Calculated properties

crystal; space group; system; theory; result
Zn7Sb; P-6m2; -; OFR2; volume 16.7 Å³ per atom
ReB2-type RuB2; -; +2% uniaxial strain along [0001], other dimensions held; r2SCAN-L; "energy relative to the unstrained cell 8.382 meV/atom; uniaxial stress, positive in tension 15.13 GPa"
Mo3Cu; Pm-3n; -; mBEEF; computed band gap 0.00 eV
AcLuSe3; Cmcm; -; HISS; computed band gap 1.67 eV
ordered Sn0.5Ge0.25Si0.25O2; C2/m, #12; -; r2SCAN+rVV10; energy of formation -2.13 eV per atom
LaY2TiO; P4/mmm, #123; on the lattice of LaY2ZrO; DFT (PBEsol); "density of states within about 0.2 eV of the Fermi level 1.245 states/eV per atom; spin polarisation near the Fermi level -2.71 %; largest spin moment on one atom 0.314 μB"
Al3NAs2; Imm2, #44; -; optB88-vdW; density of states within about 0.2 eV of the Fermi level 0.021 states/eV per atom
Ca3Nb2O8; C2/m, #12; -; hybrid DFT (HSE06); computed band gap 5.97 eV
RbKAs2F8; C2; -; DFT (r2SCAN); "transverse speed of sound in a polycrystal 1.264 km/s; elastic Debye temperature 162.4 K"
ordered In0.5Ga2.5BSb4; R3m, #160; -3% uniaxial strain along [11-20], other dimensions held; hybrid DFT (HSE06); computed band gap 0.00 eV
Mg2Hg2SeTe3; P-4m2; -; DFT (r2SCAN); lowest optical phonon at the zone centre (negative if imaginary) 20.81 cm⁻¹
Cs2SeF2Cl4; I4/mmm; -; DD-RSH-CAM; computed smallest direct gap 5.209 eV